First-principles data

Task: estimate the r2SCAN result for Sr₂GaSi₂ in C2/m.
Answer: nearest-neighbour Si–Si distance 2.33 Å, NN Ga–Si separation 2.48 Å and NN Sr–Si separation 3.14 Å

Q: What does r2SCAN give for YbMnGe in Pnma?
A: The NN Mn–Ge separation is 2.61 Å and the NN Yb–Ge separation is 3.00 Å.

Task: estimate the r²SCAN+U result for Sr2MnTiO5 in Ima2.
Answer: NN Ti–O separation 1.94 Å, NN Mn–O separation 2.02 Å and NN Sr–O separation 2.36 Å

Task: estimate the r2SCAN result for LaIrCN in P4/nmm.
Answer: NN C–N separation 1.38 Å, NN Ir–C separation 2.24 Å and NN La–N separation 2.56 Å

Task: estimate the r2SCAN result for Hf2ON2 in P1.
Answer: NN Hf–N separation 2.07 Å and NN Hf–O separation 2.10 Å

Q: What does r2SCAN give for BaFe₂Al₉ in P6/mmm?
A: The NN Fe–Al separation is 2.30 Å and the NN Ba–Al separation is 3.59 Å.

Q: What does r2SCAN give for Ba₂PdAu in P4/mmm?
A: The NN Ba–Au separation is 3.40 Å and the NN Ba–Pd separation is 3.40 Å.

Q: What does r2SCAN give for Ho4N2S3 in C2/m?
A: The NN Ho–N separation is 2.13 Å and the NN Ho–S separation is 2.70 Å.

Q: What does r2SCAN give for Ra₃Pb(SO₄)₄ in Pm?
A: The NN S–O separation is 1.46 Å, the NN Pb–O separation is 2.70 Å and the NN Ra–O separation is 2.77 Å.

Q: What does r2SCAN give for Eu₂RhPdGa₄ in Amm2?
A: The NN Rh–Ga separation is 2.56 Å, the NN Pd–Ga separation is 2.58 Å, the NN Eu–Rh separation is 2.90 Å and the NN Eu–Pd separation is 2.94 Å.

Task: estimate the r²SCAN+rVV10 result for C8H11N3O6S in P-1.
Answer: NN O–S separation 1.46 Å

Q: What does r2SCAN give for Sc5InSi2 in I4/mcm?
A: The nearest-neighbour Si–Si distance is 2.68 Å, the NN Sc–Si separation is 2.75 Å and the NN Sc–In separation is 3.06 Å.

Task: estimate the r2SCAN result for Ca11Mg9Zn4 in Cmmm.
Answer: NN Ca–Zn separation 3.07 Å, NN Mg–Zn separation 3.18 Å and NN Ca–Mg separation 3.36 Å

Q: What does r²SCAN+U+rVV10 give for KCoBr₄ in Fddd?
A: The NN Co–Br separation is 2.32 Å and the NN K–Br separation is 3.33 Å.

Q: What does r2SCAN give for HfTa₃Ni₂ in Fmm2?
A: The nearest-neighbour Ni–Ni distance is 2.45 Å, the NN Ta–Ni separation is 2.64 Å and the NN Hf–Ni separation is 2.65 Å.

Task: estimate the r²SCAN+rVV10 result for Fr₂Ag₂ZrSe₄ in C222.
Answer: NN Zr–Se separation 2.55 Å, NN Ag–Se separation 2.68 Å and NN Fr–Se separation 3.73 Å